Simulation summary

dimerized Si(100) (2×1) precovered with one H per dimer atom and loaded with an additional 0.8 HCl per nm², recoil ejection of H from the surface, primary knock-on atom H, 0.49 Å deeper than the outermost atom, 1 H–Si bond to the slab, directed along the normal toward vacuum, 1.18 nm² cell, 0 K | HSE06 on r²SCAN geometries (remark: the same calculation in r2SCAN missed its lab check on differences between elements' cohesive energies) | energy to remove a neutral H atom to infinity without relaxation 3.49 eV